Simulation summary

When a neutral nitrogen interstitial (Nᵢ) in cubic hafnium(IV) nitride (28-atom cell, N-rich) is calculated with r²SCAN+rVV10 (remark: doubtful: it includes the strain energy of another functional's geometry), the formation enthalpy is 4.09 eV.
We ran PBE on the (100) surface of SnPb3Se2Te2 [C2/m] (21.6 Å film) and found that its CBM depth below vacuum is 3.64 eV.
We ran PBEsol on Co3Ag3Sn2 [Pmm2] and found that its net magnetic moment μ is 0.50 μB per atom.
We ran PBEsol on an isolated sheet of TiSSe (remark: doubtful) and found that its IP is 6.22 eV.